At the Boltzmann equation in r2SCAN level, ZrGeO4 (I41/a) shows a max-to-min anisotropy ratio of the phonon thermal conductivity at 300 K from r²SCAN BTE calculations of 1.59, a smallest eigenvalue of the κL tensor at 300 K (r2SCAN-BTE) of 9.52 W/m·K, a mode-averaged phonon linewidth normalized by frequency at 300 K with the r2SCAN meta-GGA of 1.1 % and an average κL at 300 K (BTE, r2SCAN) of 13.27 W/m·K.

According to HSE06 hybrid DFT, Lu2(CN2)3 (R-3c) has a calculated Eg (direct) of 5.49 eV.

At the r2SCAN meta-GGA level, antiperovskite Nd3InN (Pm-3m) shows an elastic shear modulus of 57 GPa and a Young's modulus of 138 GPa.

According to r2SCAN+U, BaMnP2O7 (P21/c) has an elastic shear modulus of 32 GPa and a Young's modulus of 82 GPa.

At the HSE06 hybrid DFT level, ZnAlPS (R3m) shows a calculated Eg (direct) of 3.09 eV, a mass per unit volume of 3.19 g/cm^3 and a formation energy ΔEcp relative to the most competing phases of -5 meV atom⁻¹.

At the r2SCAN, for the best-conducting or the mean polarisation level, Zr2CN (R-3m) (remark: above a zero of ε1 at 2.09 eV that is too damped to count) shows a lowest plasmon energy (best-conducting or mean polarization) of 15.28 eV.

According to r2SCAN meta-GGA, Ca2Ni2In (C2/c) has a degree of current spin polarization (negative when minority-spin dominated) of 0.00 %, a lowest intraband plasma frequency over all polarization directions of 2.35 eV, a ħω_p (largest principal component) of 3.36 eV, a resistivity–MFP product of 23.9 10⁻¹⁶ Ω m², a minimum ρλ over the transport axes of 18.6 10⁻¹⁶ Ω m² and a resistivity times electron mean free path along the axis where the product is largest of 30.8 10⁻¹⁶ Ω m².

According to r2SCAN meta-GGA, Ca2AuIn (Fm-3m) has a bulk modulus B of 46 GPa.

At the HSE06 hybrid DFT level, Tl2Cu2SnS4 (Ibam) shows a calculated Eg (direct) of 1.75 eV, a mass per unit volume of 6.16 g/cm^3 and a formation energy ΔEcp relative to the most competing phases of 17 meV atom⁻¹.

According to r2SCAN+rVV10, MgCd3Se4 (P-43m) has a BTE-calculated LTC along the a axis at 300 K using r2SCAN of 4.73 W/m·K, a lattice thermal conductivity along the b axis at 300 K (BTE, r2SCAN) of 4.73 W/m·K, a lattice contribution to the c-axis thermal conductivity at 300 K from Boltzmann transport theory at the r2SCAN level of 4.73 W/m·K, a phonon MFP at 50% of cumulative κL at 300 K from the Boltzmann transport equation with r2SCAN of 100.0 nm, a κL (avg., isotopically pure, 300 K, r2SCAN-BTE) of 4.80 W/m·K and a four-phonon contribution to the total scattering rate of heat-carrying phonons at 300 K (BTE, r2SCAN) of 25.3 %.

At the r2SCAN, from the optical spectrum level, MgTa3Fe8 (P3m1) shows a Drude plasma frequency of 2.72 eV.

At the harmonic phonons (r2SCAN+U, with PBEsol+U's Born charges) level, FeV2O6 (C2/c) shows a softest zone-centre optic mode frequency (r²SCAN+U, negative when imaginary) of 66 cm^-1, a highest zone-centre mode frequency from r²SCAN+U, neglecting LO–TO splitting of 952 cm^-1, a minimum phonon frequency over cell-doubling q-points calculated with r2SCAN+U (negative values indicate imaginary modes) of -369 cm^-1, a r2SCAN+U most negative phonon frequency (0 if no imaginary modes) of -369 cm^-1 and a maximum phonon frequency (r2SCAN+U) of 1016 cm^-1.